DFT results

## Sc4B7C (P6/mmm), far pair
r2SCAN results
mean density of states in a window of roughly ±0.4 eV centred on EF: 0.262 states/eV per atom
pair interaction energy E_int (negative values indicate attraction): -0.080 eV

## Pd2Au (C2/c), (001) surface, 4.6 Å film
PBEsol results
mean density of states in a window of roughly ±0.2 eV centred on EF: 1.772 states/eV per atom

## TiCoPtAl (I-4m2)
r2SCAN results
calculated energy gap: 0.00 eV

## CdSbSe2I (C2/m), (100) slab, 13.5 Å thick film
HISS+SOC results
calculated minimum vertical band gap: 1.455 eV

## Ge5Si7 (Pm), antimony dopant on a germanium site (site 1 of 5), sublattice concentration 1/10
LDA results
substitution energy: 1.00 eV

## BaMnRhP2 (I-4m2), (100) slab, 7.8 Å thick film
HSE06 results
calculated energy gap: 0.00 eV

## Mg4Sc5Au (P4/mmm), manganese dopant on a magnesium site (8-fold site), sublattice concentration 1/16
r2SCAN results
mean density of states in a window of roughly ±0.4 eV centred on EF: 0.849 states/eV per atom

## La3NiAl5 (P31m), tin dopant on an aluminum site (9-fold site), sublattice concentration 1/15
BEEF-vdW results
mean density of states in a window of roughly ±0.4 eV centred on EF: 0.682 states/eV per atom